We ran hybrid DFT (HSE06) on a-Te40Se37As23 (remark: a learned potential made the glass) and found that its calculated bandgap without tail states is 1.60 eV.
When a-GeO2-ZrO2-HfO2-Bi2O3 (21.6 mol% ZrO2, 9.3 mol% HfO2 and 3.1 mol% Bi2O3, balance GeO2) is calculated with r2SCAN+rVV10 (remark: a learned potential made the glass), the mass density (ρ) is 4.885 g/cc, the E-modulus is 69.9 GPa, the average number of nearest neighbors per cation is 4.86, the mean nearest-neighbour bond distance is 1.930 Å and the formation energy per atom (E_form) is -2.28 eV/atom.
When a-S46.7Te35.3Ge9Si9 is calculated with a learned potential, the mass density (ρ) is 3.581 g/cc, the total atom concentration is 31.24 atoms/nm³ and the MCN is 2.439.
We ran r2SCAN with HSE06's shift on a-ZnO-Al2O3-SiO2-SnO2 (14 mol% SiO2, 8.6 mol% SnO2 and 7.5 mol% Al2O3, balance ZnO) (remark: a learned potential made the glass) and found that its n(633 nm) is 1.873.
We ran r2SCAN+rVV10 on a-Ge27Se27S24As22 (remark: a learned potential made the glass) and found that its mass density (ρ) is 3.938 g/cc, its E-modulus is 22.2 GPa, its average coordination number Z is 2.74, its mean nearest-neighbour bond distance is 2.366 Å and its formation energy per atom (E_form) is -0.141 eV/atom.
We ran r2SCAN+rVV10 on a-Al2O3-SiO2-HfO2-TiO2 (27.5 mol% SiO2, 24.8 mol% HfO2 and 17 mol% TiO2, balance Al2O3) (remark: a learned potential made the glass) and found that its mass density (ρ) is 4.408 g/cc, its E-modulus is 125 GPa, its average number of nearest neighbors per cation is 4.94, its mean nearest-neighbour bond distance is 1.877 Å and its formation energy per atom (E_form) is -3.25 eV/atom.
We ran r2SCAN with HSE06's shift on amorphous Ga58Sn34Zn8 oxide (remark: a learned potential made the glass) and found that its n(633 nm) is 1.975.
We ran r2SCAN+rVV10 on a-Te52S30In18 (remark: a learned potential made the glass) and found that its mass density (ρ) is 5.182 g/cc, its E-modulus is 25.6 GPa, its average coordination number Z is 2.94, its mean nearest-neighbour bond distance is 2.686 Å and its formation energy per atom (E_form) is -0.188 eV/atom.